Simulation summary

- Mo3Al (Pm-3n), Cr3Si structure, under uniaxial tensile stress along [111]: r2SCAN true tensile stress (at 15% tensile strain) 30.3 GPa, true tensile stress (at 17.5% tensile strain) 32.5 GPa, true tensile stress (at 20% tensile strain) 33.8 GPa, true tensile stress (at 22.5% tensile strain) 34.0 GPa, true tensile stress (at 25% tensile strain) 32.9 GPa
- BeO (P63mc), wurtzite structure, in tension along [2-1-10], other stresses relaxed: PBEsol true tensile stress (at 15% tensile strain) 37.3 GPa, true tensile stress (at 17.5% tensile strain) 40.1 GPa, true tensile stress (at 20% tensile strain) 42.1 GPa
- BAs (F-43m), uniaxial tension along [100] superimposed on a constant hydrostatic tensile stress of 2 GPa, other stress components relaxed, stress and strain relative to the hydrostatic state: r2SCAN true tensile stress (at 30% tensile strain) 49.3 GPa, true tensile stress (at 32.5% tensile strain) 49.4 GPa, true tensile stress (at 35% tensile strain) 48.9 GPa, true tensile stress (at 37.5% tensile strain) 47.9 GPa
- MoSi2 (P6222), C40 structure, uniaxial tension along [0001], all other stress components relaxed: RPBE (remark: treated as a metal, though r2SCAN gives it a small gap; past the first instability in r2SCAN) true tensile stress (at 15% tensile strain) 28.0 GPa, true tensile stress (at 17.5% tensile strain) 30.0 GPa, true tensile stress (at 20% tensile strain) 31.6 GPa, true tensile stress (at 22.5% tensile strain) 32.7 GPa, true tensile stress (at 25% tensile strain) 33.3 GPa, true tensile stress (at 27.5% tensile strain) 33.4 GPa
- Ti2N (P42/mnm), anti-rutile-type structure, in tension along [100], other stresses relaxed: RPBE true tensile stress (at 15% tensile strain) 21.1 GPa, true tensile stress (at 17.5% tensile strain) 22.8 GPa, true tensile stress (at 20% tensile strain) 23.9 GPa, true tensile stress (at 22.5% tensile strain) 24.6 GPa, true tensile stress (at 25% tensile strain) 25.0 GPa, true tensile stress (at 27.5% tensile strain) 25.3 GPa
- CrSi2 (P6222), C40 structure, uniaxial tension along [10-10], all other stress components relaxed: RPBE true tensile stress (at 1% tensile strain) 3.42 GPa, true tensile stress (at 2.5% tensile strain) 7.93 GPa, true tensile stress (at 5% tensile strain) 13.9 GPa, true tensile stress (at 7.5% tensile strain) 18.2 GPa, true tensile stress (at 10% tensile strain) 21.0 GPa, true tensile stress (at 12.5% tensile strain) 22.6 GPa
- Ru (P63/mmc), ordered substitutional alloy with Nb occupying 1/16 of the Ru sites, cell formula Ru15Nb, SG P-6m2, charge 0, tensile axis [0001], other σ_ij = 0: r2SCAN true tensile stress (at 1% tensile strain) 5.44 GPa, true tensile stress (at 2.5% tensile strain) 13.1 GPa, true tensile stress (at 5% tensile strain) 24.0 GPa, true tensile stress (at 7.5% tensile strain) 33.0 GPa, true tensile stress (at 8.8% tensile strain) 36.4 GPa, true tensile stress (at 10% tensile strain) 38.9 GPa
- TiN (Fm-3m), ordered substitutional alloy with Hf occupying 1/8 of the Ti sites, neutral Ti7HfN8 cell of symmetry Fm-3m, in tension along [100], other stresses relaxed: r2SCAN true tensile stress (at 13.8% tensile strain) 33.1 GPa, true tensile stress (at 15% tensile strain) 33.0 GPa, true tensile stress (at 17.5% tensile strain) 32.3 GPa
- LiF (Fm-3m), tensile loading in the [100] direction, uniaxial stress state: RPBE (remark: past the first instability in r2SCAN) true tensile stress (at 10% tensile strain) 3.17 GPa, true tensile stress (at 10.6% tensile strain) 3.23 GPa, true tensile stress (at 11.2% tensile strain) 3.27 GPa, true tensile stress (at 11.9% tensile strain) 3.31 GPa, true tensile stress (at 12.5% tensile strain) 3.35 GPa, true tensile stress (at 13.8% tensile strain) 3.38 GPa
- CoSi (P213), B20 structure, loaded in tension along [100] under uniaxial stress: PBEsol true tensile stress (at 30% tensile strain) 24.0 GPa
- Ni3Al (Pm-3m), Cu3Au-type (L1_2), tensile loading in the [100] direction, zero transverse and shear stresses: PBEsol (remark: past the first instability in PBEsol) true tensile stress (at 27.5% tensile strain) 37.4 GPa, true tensile stress (at 30% tensile strain) 38.7 GPa, true tensile stress (at 32.5% tensile strain) 39.3 GPa, true tensile stress (at 35% tensile strain) 39.7 GPa, true tensile stress (at 37.5% tensile strain) 39.4 GPa, true tensile stress (at 40% tensile strain) 38.8 GPa
- VSi2 (P6222), C40 structure, uniaxial tension along [2-1-10], all other stress components relaxed: RPBE true tensile stress (at 1% tensile strain) 3.23 GPa, true tensile stress (at 2.5% tensile strain) 7.62 GPa, true tensile stress (at 5% tensile strain) 13.8 GPa, true tensile stress (at 7.5% tensile strain) 18.7 GPa, true tensile stress (at 10% tensile strain) 22.4 GPa, true tensile stress (at 12.5% tensile strain) 25.1 GPa